{"formula": "wurtzite BP", "case": "germanium incorporated on the phosphorus sublattice (GeP), 1 in 18", "xc": "DFT (PBE)", "remark": "doubtful: it includes the strain energy of another functional's geometry", "energy of substitution [eV]": 2.08}
{"formula": "WNbS2Se2", "sg": "P-6m2, no. 187", "case": "antimony incorporated on the selenium sublattice (SbSe), 1 in 8", "xc": "vdW-DF", "remark": "doubtful: it includes the strain energy of another functional's geometry", "energy of substitution [eV]": 2.29}
{"formula": "Ge7Si5", "sg": "P3m1, no. 156", "case": "boron incorporated on the silicon sublattice (BSi) (site 4 of 5), 1 in 15", "xc": "DFT (PBEsol)", "energy of substitution [eV]": 0.79}
{"formula": "Be2Al3GaO8", "sg": "Pm", "case": "Ge substituting for Al (site 2 of 3), 1 in 9", "xc": "RPBE", "remark": "doubtful: it includes the strain energy of another functional's geometry", "energy of substitution [eV]": 5.59}